Computed values

compound; space group; functional; density of states at the Fermi energy [per eV per atom]
Ge1 Ni1 Zr1; Pnma, no. 62; DFT (r2SCAN); 0.17
Au4 In2 Y3; Amm2, no. 38; DFT (r2SCAN); 0.59
Cu1 P2 Y1; Fmm2, no. 42; DFT (r2SCAN); 0.16
Ni2 Pt1 Sc5; I4/mcm, no. 140; DFT (r2SCAN); 1.15
Au1 Ta1 Zn2; P4mm, no. 99; DFT (r2SCAN); 0.27
Au1 Ca1 In1 Mg1; C2/m, no. 12; DFT (r2SCAN); 0.41
Ba2 Sr1; Cm, no. 8; DFT (r2SCAN); 0.42
B6 Pd12 Sr1; R-3m, no. 166; DFT (r2SCAN); 0.34
Hf1 Mg1 Pd4 Zn2; P4/mmm, no. 123; DFT (r2SCAN); 0.43
Al3 La1 Rh1 Si2 Y2; Amm2, no. 38; DFT (r2SCAN); 0.28
ScNi4Ag; F-43m; DFT (r2SCAN); 0.79
Ba1 O9 Re2 Sr2; R-3m, no. 166; DFT (r2SCAN); 0.34